Calculated properties

* O vacancy near the GeO₂/Ge(001) interface (model 2), 1.5 Å into the Ge from interface 1, total charge 0, reaction: Ge-Ge + H2 → Ge-H + H-Ge: r2SCAN meta-GGA (remark: one path at one site in one model; the products have a lower arrangement; not checked against measurements) energy of the final state relative to the neutral site alone and H2 in the gas 1.21 eV